Computed values

Ba-substituted polar orthorhombic HfO2 with Ba on 6.25% of cation sites and 3.12% of the O sites vacant to compensate it, (001) film at -2% biaxial strain, one quasi-random Hf30Ba2O62 cell, single domain, axis 1 the long one and 3 along the polarization as counted from fluorite | DFT-LDA (remark: not checked against measurements) | piezoelectric strain coefficient d33,f of a clamped thin film, normal to the film plane: -3.20 pm/V